Simulation summary

Ca2MnSbO6 (C2/m), shear strain of +3.6% between the [001] and [010] directions | DFT (r2SCAN) (remark: not the ground state) | electron effective mass m* 1.28 m0
C4S6 (P21/c), -3% equibiaxial strain in (010) | TASK (remark: doubtful) | electron effective mass m* 2.87 m0
C2As2F12N2Te4 (P21/c), at 4 GPa | rev-vdW-DF2 | electron effective mass m* 1.00 m0
Al7As4Sb3 (R3), +1.6% [0001] uniaxial strain | hybrid DFT (HSE06) | electron effective mass m* 0.32 m0
thallium hexachlorostannate (Tl2SnCl6) (Fm-3m) | DFT (PBEsol) | electron effective mass m* 0.42 m0
K2SBr3F3 (Fmm2) | DFT (PBEsol) (remark: doubtful) | electron effective mass m* 1.47 m0
GeSi5 (P-3m1), -1% [0001] uniaxial strain | DFT (r2SCAN) | electron effective mass m* 0.28 m0
C4H4O2 (P21) | DFT (LDA) | electron effective mass m* 1.35 m0